Calculated properties

DFT-PBEsol run on ordered Hg₀.₅Cd₀.₅S₀.₅Te₀.₅(112̄0) surface [P3m1], 6.5 Å film finished: specific surface energy = 0.2 J m⁻²
DFT-PBE run on LiAlH4 [Cmm2], neutral Al vacancy, under +0.75% of biaxial strain in the (110) plane, 48-atom cell, from the pure elements (remark: doubtful: it includes the strain energy of another functional's geometry) finished: defect formation enthalpy ΔH_f = 6.7 eV
DFT-PBE run on NbW2CN2 [P-6m2], (11-20) surface, 4.3 Å film (remark: doubtful: it includes the strain energy of another functional's geometry) finished: specific surface energy = 3.1 J m⁻²
DFT-PBE run on ordered Mg₀.₅Hg₀.₅S [R3m], P at the S position (next to 1 Hg and 3 Mg), 1 in 14 (remark: doubtful) finished: net magnetic moment of the simulation cell (spin only) = 0.498 Bohr magnetons, largest local spin magnetic moment μ_spin = 0.091 Bohr magnetons
LAK run on K4ZnP2 [R-3m], (11-20) surface, 11.3 Å film finished: computed direct band gap = 0.797 eV
DFT-HSE06 run on FeSi-type RuSi(001) surface, 9.4 Å film finished: WF = 4.8 eV
DFT-PBEsol run on hexagonal NbSi₂(0001) surface, 4.4 Å film finished: WF = 4.4 eV [lab value: NbSi2 (P6222): work function 4.19 eV (298 K)]
HSE06@PBE run on indium gallium oxide InGaO₃ [R3̄], (101̄1) surface plane, 8.6 Å film finished: computed direct band gap = 2.784 eV [lab value: bulk InGaO3 (β-Ga2O3 type, C2/m): band gap 3.3 eV (approximate)]